Calculated properties

Calculations on an unsupported 8-cation-layer ZrO2 (101) slab cleaved from the centrosymmetric orthorhombic Pbcn phase (hkl in the 5.0 × 5.6 × 5.2 Å cell setting, 2 H2O/41 Å² adsorbed on each face) with r2SCAN+rVV10 (remark: not checked against measurements; the Pbcn crystal isn't quite a minimum; it may have no barrier to the lower form; only metastable) yield a tensile surface stress along the 5.62 Å in-plane lattice vector (compression negative) of 5.13 N/m, a diagonal component of the surface stress tensor perpendicular to the 5.62 Å lattice vector (tension taken as positive) of 1.51 N/m and a shear surface stress abs(f12) (axis 1 along the 5.62 Å lattice vector) of 1.06 N/m.